Relaxed structures from a DFT study of an O vacancy near the interface of amorphous Y2O3 on amorphous SiO2

They can include metastable forms and reference structures, such as a clean host or a free molecule. Learned potentials proposed many of the starting structures, and made any amorphous part.

A periodic cell (O129Si35Y40, charge +2), relaxed in r2SCAN:
204
Lattice="11 0 0 0 11 0 0 0 24.2653" pbc="T T T"
Si 1.213 5.886 0.157
Y 7.272 9.629 0.415
O 10.766 5.236 0.516
Y 9.056 6.684 0.454
Si 4.268 0.876 0.58
O 10.406 2.257 0.553
O 1.204 7.424 0.717
O 6.936 7.524 0.688
O 8.704 0.249 0.963
O 5.681 0.261 0.988
O 2.385 5.204 1.062
Y 5.093 6.675 1.195
O 5.503 4.568 1.268
O 9.112 8.585 1.455
O 3.3 1.542 1.736
O 7.937 3.104 1.728
O 3.764 8.36 1.735
O 0.805 0.039 1.859
Y 3.727 3.719 2.113
Y 10.073 3.944 2.255
O 8.65 5.852 2.431
Y 7.097 1.091 2.583
O 6.794 9.661 2.577
Y 10.114 10.007 2.74
Y 2.044 7.015 2.82
O 5.542 2.687 3.131
Y 7.598 7.774 3.152
Y 6.916 4.45 3.261
O 5.856 6.467 3.342
Y 1.856 1.057 3.443
O 0.441 2.807 3.549
O 3.289 5.189 3.688
O 0.622 8.55 3.715
Y 4.763 9.447 3.676
O 8.859 0.55 3.835
O 0.466 5.666 3.78
O 5.993 0.353 4.43
O 8.744 3.821 4.512
O 3.305 7.913 4.505
O 8.994 8.819 4.49
O 3.228 10.724 4.506
O 2.926 2.52 4.873
Y 10.313 7.103 4.921
Y 9.955 2.002 5.099
Y 1.658 4.323 5.06
O 0.584 0.316 5.245
Y 5.059 2.167 5.212
O 6.291 8.467 5.238
Y 4.542 6.216 5.25
O 5.935 4.299 5.43
Y 1.832 9.306 5.424
Y 7.617 10.427 5.407
O 8.15 1.683 6.404
O 8.908 6.279 6.393
O 0.453 2.962 6.545
O 2.925 5.428 6.564
O 0.58 7.716 6.59
Y 2.084 1.373 6.735
Y 7.784 4.363 6.672
O 4.255 1.42 7.184
O 4.209 8.125 7.355
O 6.528 10.429 7.444
Y 6.526 8.045 7.454
O 2.054 10.288 7.502
O 6.707 5.938 8.011
Y 2.273 7.005 7.982
Y 7.566 1.159 8.402
Y 9.9 6.693 8.352
O 8.809 8.859 8.362
Y 10.965 10.017 8.36
Y 4.323 10.255 8.377
O 9.068 4.457 8.606
O 6.536 3.126 8.668
Y 10.915 3.215 8.655
O 0.793 5.332 8.729
Y 4.298 2.876 8.832
O 9.837 1.131 8.916
O 2.097 2.123 8.933
O 0.467 8.135 9.192
O 5.836 8.753 9.509
O 4.742 1.109 9.937
Y 7.204 4.892 9.891
O 8.566 6.837 10.324
O 2.692 7.024 10.292
O 3.217 9.769 10.32
O 0.684 10.666 10.339
Y 7.771 9.045 10.392
O 7.697 0.226 10.495
O 3.528 4.173 10.575
Y 1.556 5.228 10.723
Y 2.541 0.814 10.849
O 0.08 3.375 10.94
Y 9.869 0.751 11.11
O 5.45 6.013 11.061
Y 4.519 8.082 11.149
Y 1.252 8.63 11.132
O 10.929 6.534 11.522
Si 4.637 4.734 11.65
O 9.776 9.465 11.639
Y 6.146 1.394 11.672
O 5.77 3.572 11.678
Si 9.345 6.406 11.695
O 8.712 4.902 11.88
O 8.291 2.29 12.043
O 0.8 1.441 12.424
O 6.361 9.14 12.386
Si 0.426 2.99 12.491
O 4.078 0.925 12.61
O 3.047 8.435 12.823
Si 8.678 3.592 12.895
O 1.608 4.05 12.882
O 8.842 7.381 12.915
O 3.769 5.252 13.002
Si 9.517 8.858 13.119
O 10.186 3.373 13.479
O 10.981 8.654 13.795
Si 6.852 9.745 13.812
O 8.495 9.894 13.831
O 6.181 0.288 13.907
Si 2.376 5.128 13.854
O 1.389 6.434 13.943
Si 4.501 0.485 14.093
O 7.667 3.983 14.067
Si 3.446 8.596 14.373
O 4.064 10.053 14.633
Si 0.851 7.714 14.823
O 4.478 7.444 14.906
O 6.568 8.893 15.149
O 4.003 1.576 15.164
O 6.891 6.289 15.18
O 2.127 8.538 15.309
O 2.44 4.633 15.364
Si 7.431 4.792 15.447
Si 5.926 7.491 15.66
O 10.99 7.398 16.145
O 6.239 4.013 16.186
O 8.851 4.812 16.247
Si 1.364 4.072 16.477
Si 3.295 1.801 16.613
O 1.867 2.545 16.587
O 9.406 2.299 16.833
Si 10.005 3.811 16.841
O 2.885 0.416 17.32
O 6.884 1.711 17.335
O 5.795 7.449 17.291
O 4.362 2.686 17.438
Si 5.927 3.04 17.421
Si 10.585 7.896 17.643
O 9.114 8.547 17.557
O 1.587 5.012 17.805
Si 8.415 1.592 17.91
O 4.181 9.332 17.958
O 8.948 0.095 18.14
O 6.8 9.701 18.081
Si 5.586 8.671 18.346
O 10.247 4.111 18.447
O 0.575 8.948 18.39
Si 8.352 9.644 18.463
O 10.563 6.622 18.603
Si 3.47 10.635 18.585
O 6.315 3.832 18.781
Si 0.338 5.233 18.845
O 4.532 0.638 19.287
O 8.395 2.319 19.363
O 2.424 10.143 19.715
Si 1.117 9.213 19.901
Si 7.181 3.18 19.988
O 5.589 8.44 19.962
O 8.494 9.227 20.039
O 0.862 5.23 20.362
Si 4.995 1.124 20.75
O 1.389 7.826 20.72
O 6.192 2.201 20.808
O 0.051 10.062 20.795
O 7.728 4.343 20.946
O 3.286 6.035 21.043
Si 1.702 6.306 21.23
O 8.406 6.882 21.342
Si 8.311 8.489 21.442
Si 5.46 9.176 21.421
O 3.743 1.821 21.499
O 5.561 10.796 21.453
O 5.887 6.13 21.645
Si 7.43 5.663 21.816
Si 4.393 5.809 22.198
O 4.196 8.752 22.245
O 6.914 8.87 22.211
Si 10.684 10.046 22.375
O 4.462 4.198 22.534
O 9.429 8.97 22.553
Si 3.659 2.8 22.789
O 1.327 6.088 22.788
O 10.196 0.489 22.983
O 0.984 9.786 23.249
O 8.033 1.942 23.332
O 7.759 5.303 23.357
O 2.233 2.779 23.453
O 4.032 6.609 23.542
O 4.74 2.191 23.924
Y 2.812 8.717 23.934
Si 9.261 1.34 24.129
Y 6.775 3.448 24.102
O 3.283 10.901 24.059
Y 1.216 0.959 24.207

A periodic cell (O129Si35Y40, charge +1, net moment 1 μB), relaxed in r2SCAN:
204
Lattice="11 0 0 0 11 0 0 0 24.2653" pbc="T T T"
Si 1.235 5.786 0.153
O 6.989 7.505 0.45
Si 4.328 0.892 0.535
O 10.47 2.279 0.539
O 10.758 5.222 0.508
Y 9.082 6.677 0.463
Y 7.341 9.627 0.467
O 1.306 7.337 0.665
O 5.752 0.327 0.984
O 8.767 0.265 0.969
O 2.369 5.011 1.009
O 5.525 4.572 1.235
Y 5.195 6.701 1.185
O 9.155 8.574 1.475
O 3.318 1.611 1.616
O 7.989 3.061 1.702
O 3.83 8.354 1.708
O 0.894 0.042 1.862
Y 3.792 3.735 2.207
Y 10.13 3.966 2.354
O 8.638 5.85 2.373
O 6.798 9.584 2.542
Y 7.182 1.059 2.652
Y 2.127 7.063 2.829
Y 10.221 9.999 2.777
O 5.614 2.649 3.122
Y 6.974 4.43 3.234
Y 7.682 7.75 3.226
O 5.915 6.464 3.297
Y 1.941 1.087 3.447
O 0.503 2.812 3.603
O 3.33 5.255 3.682
O 0.775 8.599 3.706
O 0.523 5.693 3.754
Y 4.877 9.438 3.756
O 8.936 0.514 3.906
O 8.851 3.812 4.373
O 6.162 0.32 4.503
O 3.403 7.937 4.502
O 9.108 8.794 4.451
O 3.379 10.785 4.506
O 3.048 2.587 4.814
Y 1.706 4.337 5.047
Y 10.474 7.179 4.954
O 0.755 0.373 5.194
Y 9.972 1.982 5.183
Y 5.2 2.151 5.22
Y 4.615 6.228 5.243
O 6.402 8.379 5.27
O 6.029 4.34 5.371
Y 1.964 9.371 5.432
Y 7.764 10.273 5.498
O 9.136 6.303 6.398
Y 7.956 4.466 6.523
O 8.08 2.211 6.551
O 0.515 2.993 6.576
O 2.982 5.445 6.555
O 0.722 7.825 6.609
Y 2.172 1.436 6.719
O 4.345 1.511 7.181
O 4.232 8.179 7.406
Y 6.51 7.996 7.519
O 2.12 10.391 7.534
O 6.578 10.436 7.494
O 6.684 5.829 7.999
Y 2.367 7.031 7.976
Y 10.996 10.053 8.304
Y 7.758 1.126 8.372
Y 9.982 6.723 8.374
O 8.799 8.727 8.428
Y 4.399 10.266 8.393
O 9.13 4.489 8.609
Y 0 3.25 8.69
Y 4.345 2.888 8.843
O 0.895 5.339 8.806
O 2.164 2.216 8.948
O 9.934 1.233 9.036
O 0.533 8.163 9.181
O 6.572 2.877 9.485
O 5.892 8.716 9.586
Y 7.335 4.945 9.848
O 4.635 1.075 9.927
O 2.802 7.01 10.276
O 8.71 6.813 10.436
Y 7.85 9.036 10.387
O 3.26 9.733 10.384
O 0.717 10.687 10.353
O 7.797 0.226 10.539
O 3.706 4.104 10.68
Y 1.727 5.206 10.749
Y 2.586 0.808 10.832
O 0.291 3.395 11.077
O 5.604 5.95 11.099
Y 1.324 8.649 11.077
Y 9.932 0.76 11.169
Y 4.577 8.027 11.162
Y 6.229 1.634 11.446
O 0.09 6.482 11.633
O 9.816 9.452 11.68
Si 4.756 4.742 11.772
Si 9.497 6.362 11.785
O 8.834 4.875 12.019
O 8.39 2.278 12.236
O 5.721 3.607 12.329
O 0.933 1.405 12.544
O 6.455 9.026 12.488
O 4.22 0.921 12.582
Si 0.604 2.962 12.619
O 3.005 8.389 12.845
O 3.728 5.535 12.881
Si 8.845 3.581 13.031
O 9.011 7.322 13.035
Si 9.619 8.83 13.147
O 1.817 3.946 13.161
O 10.358 3.364 13.595
O 0.125 8.679 13.766
Si 2.534 5.193 13.904
Si 6.963 9.698 13.853
O 8.605 9.816 13.948
O 6.308 0.232 13.994
Si 4.662 0.423 14.008
O 1.4 6.316 14.232
O 7.982 4.01 14.34
Si 3.455 8.601 14.351
O 4.087 10.052 14.6
Si 0.897 7.745 14.849
O 4.506 7.456 14.864
O 4.131 1.466 15.196
O 6.882 6.299 15.229
O 6.62 8.902 15.241
O 3.146 4.814 15.378
O 2.189 8.531 15.375
Si 7.333 4.806 15.534
Si 5.911 7.521 15.653
O 6.003 4.003 16.037
O 1.804 2.667 16.134
O 10.905 7.572 16.106
Si 3.045 1.627 16.333
Si 2.561 4.03 16.617
O 9.051 2.247 16.665
O 8.411 4.817 16.816
O 3.88 2.979 17.203
O 2.595 0.423 17.255
O 6.418 1.716 17.285
Si 5.566 3.133 17.282
O 5.662 7.412 17.275
Si 9.201 3.628 17.524
Si 10.556 7.891 17.639
Si 7.987 1.51 17.654
O 1.865 4.928 17.725
O 9.081 8.559 17.692
O 4.108 9.409 17.876
O 6.697 9.642 18.072
O 8.616 0.186 18.228
O 10.58 3.9 18.247
Si 5.455 8.637 18.317
O 10.639 6.444 18.358
O 0.541 8.879 18.448
Si 8.221 9.624 18.54
Si 3.333 10.665 18.507
O 5.835 3.912 18.671
Si 0.534 5.155 18.679
O 8.21 2.867 18.765
O 4.349 0.816 19.04
O 2.364 10.15 19.68
Si 6.919 3.398 19.771
O 5.454 8.336 19.897
Si 1.093 9.167 19.96
O 8.406 9.324 20.102
O 0.968 5.183 20.206
O 6.376 2.03 20.371
Si 5.003 1.132 20.503
O 7.541 4.523 20.671
O 1.368 7.753 20.703
O 0.024 10.005 20.835
O 3.3 6.014 21.04
O 5.483 10.742 21.082
Si 1.714 6.238 21.229
O 3.922 1.975 21.3
O 8.346 6.954 21.317
Si 5.337 9.141 21.343
Si 8.222 8.556 21.504
O 5.852 6.232 21.687
Si 7.376 5.727 21.797
O 4.054 8.782 22.13
O 6.787 8.932 22.16
Si 4.374 5.836 22.251
Si 10.674 10.046 22.439
O 4.526 4.219 22.488
O 9.344 9.035 22.593
Si 3.736 2.802 22.702
O 1.277 5.936 22.735
O 10.245 0.513 22.979
O 2.264 2.699 23.213
O 7.817 5.186 23.224
O 8.091 1.933 23.284
O 0.975 9.732 23.277
O 3.981 6.613 23.577
O 4.809 2.146 23.786
Y 2.853 8.709 23.979
O 3.358 10.892 24.018
Si 9.308 1.375 24.146
Y 6.831 3.397 24.172
Y 1.273 0.981 24.252

A periodic cell (O129Si35Y40, charge +1, net moment 1 μB), relaxed in r2SCAN:
204
Lattice="11 0 0 0 11 0 0 0 24.2653" pbc="T T T"
Y 1.215 0.967 0.007
Si 1.216 5.842 0.135
Y 9.07 6.688 0.444
Y 7.316 9.639 0.45
O 10.756 5.235 0.503
Si 4.286 0.882 0.588
O 10.416 2.288 0.56
O 6.963 7.529 0.559
O 1.243 7.392 0.655
O 5.71 0.285 0.991
O 8.74 0.263 1.002
O 2.364 5.14 1.046
O 5.514 4.58 1.222
Y 5.142 6.696 1.163
O 9.139 8.578 1.475
O 3.308 1.548 1.73
O 7.955 3.075 1.695
O 3.799 8.366 1.713
O 0.827 0.045 1.893
Y 3.752 3.723 2.103
Y 10.104 3.968 2.305
O 8.641 5.85 2.374
Y 7.138 1.072 2.63
O 6.806 9.629 2.573
Y 2.083 7.031 2.803
Y 10.159 9.988 2.787
O 5.57 2.666 3.103
Y 6.943 4.433 3.213
Y 7.644 7.753 3.179
O 5.885 6.458 3.291
Y 1.89 1.045 3.473
O 0.483 2.803 3.577
O 3.321 5.181 3.668
O 0.726 8.574 3.717
Y 4.801 9.416 3.686
O 0.505 5.673 3.756
O 8.878 0.519 3.932
O 8.826 3.822 4.39
O 6.061 0.335 4.477
O 3.363 7.89 4.483
O 9.05 8.791 4.475
O 3.298 10.725 4.508
O 2.974 2.524 4.875
Y 10.415 7.146 4.927
Y 1.694 4.321 5.048
Y 9.977 2.02 5.12
Y 5.116 2.174 5.187
Y 4.588 6.189 5.206
O 6.331 8.407 5.238
O 0.643 0.323 5.295
O 6.029 4.299 5.384
Y 1.932 9.299 5.444
Y 7.625 10.288 5.435
O 9.08 6.301 6.406
Y 7.97 4.424 6.52
O 8.219 2.044 6.558
O 0.503 2.981 6.57
O 2.992 5.399 6.553
O 0.688 7.729 6.612
Y 2.152 1.395 6.74
O 4.35 1.471 7.179
O 4.234 8.136 7.383
Y 6.447 7.946 7.468
O 2.165 10.329 7.532
O 6.645 10.417 7.493
O 6.671 5.807 7.97
Y 2.387 6.982 7.991
Y 10.038 6.728 8.339
Y 7.687 1.159 8.438
O 9.005 8.878 8.395
Y 0.069 10.01 8.379
Y 4.391 10.247 8.402
O 9.126 4.452 8.577
Y 10.992 3.226 8.682
Y 4.335 2.868 8.834
O 0.897 5.309 8.8
O 2.158 2.164 8.941
O 9.933 1.137 8.97
O 0.623 8.127 9.193
O 6.564 2.88 9.427
O 5.92 8.68 9.536
Y 7.33 4.939 9.828
O 4.659 1.056 9.924
O 8.724 6.833 10.349
O 2.837 6.975 10.282
Y 7.883 9.054 10.319
O 3.297 9.717 10.372
O 0.756 10.656 10.383
O 7.789 0.226 10.532
O 3.694 4.081 10.656
Y 1.728 5.186 10.762
Y 2.608 0.794 10.858
O 0.296 3.377 11.05
O 5.601 5.924 11.077
Y 1.372 8.61 11.119
Y 9.941 0.74 11.158
Y 4.625 8.008 11.161
Y 6.215 1.599 11.499
O 0.086 6.481 11.582
O 9.816 9.446 11.63
Si 9.492 6.369 11.715
Si 4.741 4.722 11.754
O 8.827 4.88 11.912
O 8.384 2.291 12.146
O 5.714 3.58 12.276
O 6.486 9.011 12.423
O 0.895 1.399 12.528
O 4.187 0.938 12.589
Si 0.582 2.961 12.609
O 3.05 8.383 12.821
O 3.716 5.497 12.865
Si 8.803 3.601 12.958
O 9 7.318 12.963
Si 9.623 8.818 13.1
O 1.792 3.94 13.159
O 10.31 3.379 13.539
O 0.139 8.649 13.692
Si 6.974 9.691 13.8
O 6.314 0.231 13.876
Si 2.531 5.177 13.919
O 8.616 9.811 13.891
Si 4.67 0.429 14.007
O 7.892 4.048 14.207
O 1.407 6.323 14.201
Si 3.475 8.597 14.341
O 4.104 10.05 14.576
Si 0.895 7.748 14.828
O 4.519 7.459 14.86
O 4.214 1.465 15.205
O 6.903 6.335 15.21
O 6.614 8.926 15.19
O 2.188 8.544 15.333
O 3.162 4.842 15.385
Si 7.388 4.837 15.498
Si 5.93 7.54 15.653
O 6.073 4.058 16.066
O 10.892 7.624 16.071
O 1.919 2.683 16.162
Si 3.171 1.665 16.381
O 8.577 4.823 16.621
O 9.148 2.269 16.731
Si 2.661 4.048 16.665
Si 9.822 3.753 16.77
O 4.011 3.004 17.212
O 2.676 0.458 17.274
O 6.582 1.758 17.308
Si 5.739 3.155 17.328
O 5.671 7.474 17.271
Si 10.57 7.892 17.63
O 9.076 8.498 17.719
Si 8.164 1.614 17.834
O 1.964 4.915 17.794
O 4.152 9.479 17.936
O 8.75 0.149 18.133
O 6.74 9.68 18.079
O 10.591 3.904 18.221
O 10.758 6.458 18.325
Si 5.499 8.691 18.336
O 0.529 8.921 18.434
Si 8.277 9.657 18.515
Si 3.354 10.72 18.565
O 6.005 3.907 18.718
Si 0.557 5.114 18.676
O 4.296 0.904 19.159
O 8.203 2.506 19.185
O 2.352 10.172 19.697
Si 6.992 3.31 19.894
O 5.488 8.384 19.923
Si 1.075 9.193 19.944
O 8.415 9.349 20.1
O 0.952 5.18 20.225
Si 4.878 1.201 20.658
O 6.09 2.269 20.72
O 1.346 7.78 20.701
O 7.595 4.492 20.77
O 0.011 10.028 20.838
O 3.285 6.05 21.027
O 5.468 10.802 21.139
Si 1.694 6.259 21.204
O 8.328 6.975 21.344
Si 5.345 9.197 21.358
O 3.679 1.847 21.506
Si 8.214 8.579 21.489
O 5.839 6.197 21.711
Si 7.38 5.723 21.804
Si 4.346 5.835 22.236
O 4.07 8.821 22.157
O 6.792 8.967 22.186
Si 10.652 10.06 22.431
O 4.422 4.214 22.512
O 9.331 9.047 22.602
O 1.276 5.974 22.732
Si 3.637 2.817 22.817
O 10.214 0.52 23.004
O 8.03 1.896 23.321
O 7.798 5.248 23.278
O 0.953 9.762 23.281
O 2.215 2.79 23.475
O 3.959 6.631 23.56
O 4.744 2.197 23.908
Y 2.826 8.729 23.948
Y 6.808 3.424 24.126
O 3.301 10.917 24.052
Si 9.268 1.366 24.164

A periodic cell (O129Si35Y40, charge +1, net moment 1 μB), relaxed in r2SCAN:
204
Lattice="11 0 0 0 11 0 0 0 24.2653" pbc="T T T"
Si 1.238 5.872 0.164
Y 9.074 6.688 0.442
O 10.426 2.286 0.545
O 10.78 5.251 0.505
Y 7.318 9.636 0.457
Si 4.289 0.879 0.587
O 6.966 7.53 0.613
O 1.266 7.416 0.694
O 5.703 0.276 1.013
O 8.741 0.264 1.002
O 2.396 5.156 1.047
O 5.519 4.563 1.23
Y 5.141 6.676 1.17
O 9.153 8.582 1.458
O 3.295 1.558 1.71
O 7.96 3.066 1.694
O 3.822 8.367 1.709
O 0.825 0.05 1.882
Y 3.757 3.721 2.118
Y 10.099 3.965 2.29
O 8.649 5.843 2.367
Y 7.143 1.07 2.634
O 6.831 9.64 2.586
Y 2.097 7.048 2.818
Y 10.162 9.989 2.778
O 5.567 2.657 3.103
Y 6.942 4.425 3.21
Y 7.645 7.743 3.166
O 5.892 6.446 3.299
Y 1.882 1.053 3.461
O 0.477 2.812 3.564
O 3.324 5.191 3.673
O 0.736 8.592 3.721
Y 4.81 9.427 3.673
O 0.512 5.692 3.758
O 8.881 0.515 3.933
O 8.818 3.821 4.38
O 6.064 0.335 4.48
O 3.376 7.905 4.485
O 9.051 8.786 4.462
O 3.308 10.743 4.49
O 2.966 2.535 4.862
Y 10.422 7.163 4.928
Y 1.687 4.331 5.04
Y 9.967 2.028 5.107
Y 5.105 2.165 5.185
Y 4.592 6.191 5.208
O 6.327 8.405 5.234
O 0.645 0.333 5.287
O 6.014 4.292 5.378
Y 1.946 9.321 5.439
Y 7.625 10.275 5.424
O 9.082 6.295 6.391
O 0.486 2.991 6.545
Y 7.949 4.431 6.508
O 2.973 5.421 6.549
O 8.218 2.07 6.558
O 0.673 7.791 6.614
Y 2.131 1.415 6.736
O 4.326 1.489 7.18
O 4.204 8.159 7.376
Y 6.422 7.965 7.464
O 2.151 10.352 7.53
O 6.615 10.429 7.475
O 6.637 5.826 7.951
Y 2.359 7.004 7.973
Y 9.991 6.73 8.335
Y 0.042 9.998 8.341
Y 7.643 1.171 8.419
O 8.96 8.879 8.378
Y 4.365 10.26 8.391
Y 10.922 3.221 8.638
O 9.075 4.465 8.572
O 0.842 5.316 8.735
Y 4.3 2.884 8.836
O 9.897 1.122 8.926
O 2.117 2.195 8.939
O 0.585 8.125 9.185
O 6.521 2.892 9.401
O 5.888 8.695 9.531
Y 7.275 4.948 9.816
O 4.621 1.062 9.914
O 8.662 6.854 10.335
O 2.788 6.969 10.285
Y 7.847 9.066 10.31
O 3.256 9.709 10.356
O 0.718 10.65 10.352
O 7.752 0.233 10.509
O 3.643 4.112 10.656
Y 1.656 5.18 10.687
Y 2.568 0.79 10.835
O 0.153 3.376 10.974
Y 9.907 0.738 11.113
O 5.555 5.938 11.091
Y 1.337 8.608 11.102
Y 4.587 8.028 11.161
Y 6.163 1.576 11.502
O 0.031 6.496 11.538
O 9.8 9.45 11.64
Si 9.44 6.396 11.695
Si 4.699 4.728 11.758
O 8.786 4.899 11.881
O 8.358 2.292 12.104
O 5.677 3.569 12.236
O 6.407 9.057 12.411
O 0.842 1.431 12.471
Si 0.494 2.982 12.519
O 4.116 0.914 12.555
O 3.043 8.383 12.843
Si 8.764 3.608 12.906
O 3.72 5.469 12.936
O 1.689 4.021 12.97
O 8.951 7.34 12.95
Si 9.551 8.851 13.114
O 10.268 3.4 13.521
Si 2.403 5.209 13.821
O 0.014 8.707 13.822
Si 6.886 9.741 13.792
O 8.529 9.869 13.85
O 6.217 0.274 13.886
Si 4.553 0.474 14.016
O 7.834 4.047 14.135
O 1.312 6.395 14.059
Si 3.454 8.603 14.371
O 4.061 10.068 14.602
Si 0.843 7.754 14.846
O 4.493 7.465 14.93
O 4.02 1.554 15.119
O 6.91 6.331 15.214
O 6.585 8.934 15.172
O 2.712 4.748 15.349
O 2.149 8.527 15.34
Si 7.412 4.832 15.448
Si 5.937 7.543 15.669
O 6.21 4.011 16.124
O 10.957 7.445 16.158
O 8.771 4.849 16.422
Si 3.299 1.768 16.537
O 1.877 2.612 16.506
Si 1.733 4.19 16.472
O 9.356 2.264 16.786
Si 9.838 3.774 16.929
O 2.813 0.441 17.289
O 6.822 1.708 17.295
O 5.787 7.476 17.299
O 4.305 2.722 17.372
Si 5.881 3.056 17.367
O 9.049 8.525 17.597
Si 10.525 7.891 17.653
O 1.669 5.128 17.763
Si 8.338 1.561 17.881
O 4.154 9.368 17.937
O 8.907 0.093 18.144
O 6.76 9.741 18.099
O 10.474 3.991 18.389
Si 5.552 8.694 18.35
O 0.506 8.912 18.431
O 10.503 6.541 18.533
Si 8.304 9.641 18.497
Si 3.423 10.659 18.561
O 6.266 3.863 18.713
Si 0.402 5.257 18.827
O 4.467 0.694 19.234
O 8.38 2.415 19.255
O 2.368 10.161 19.672
Si 7.146 3.235 19.929
O 5.561 8.423 19.945
Si 1.087 9.211 19.928
O 8.468 9.252 20.063
O 0.922 5.231 20.321
Si 4.989 1.135 20.702
O 6.196 2.211 20.716
O 1.383 7.808 20.7
O 7.731 4.403 20.841
O 0.031 10.05 20.825
O 3.31 6.043 21.029
Si 1.736 6.31 21.247
O 8.4 6.907 21.342
O 5.596 10.8 21.334
Si 5.421 9.186 21.403
O 3.761 1.827 21.475
Si 8.278 8.511 21.474
O 5.891 6.129 21.638
Si 7.433 5.671 21.806
Si 4.402 5.808 22.21
O 4.124 8.801 22.166
O 6.867 8.877 22.204
Si 10.682 10.048 22.42
O 4.462 4.191 22.496
O 9.398 8.995 22.575
Si 3.67 2.792 22.783
O 1.327 6.053 22.773
O 10.218 0.493 23.01
O 8.045 1.896 23.314
O 7.79 5.253 23.313
O 0.992 9.762 23.261
O 2.234 2.765 23.411
O 4.036 6.612 23.535
O 4.759 2.18 23.9
Y 2.856 8.723 23.941
Y 6.808 3.411 24.126
O 3.313 10.905 24.052
Si 9.277 1.358 24.159
Y 1.231 0.964 24.259
